Formula, Symmetry, Theory, Density [g/cm³], Energy above competing phases [meV/atom], Cohesive energy [eV/atom]
Sb2SiS5, C2/c, r2SCAN+rVV10, 3.45, 30, 3.68
GaBN₂, Pna2₁, DFT-r2SCAN, 5.44, 210, 5.46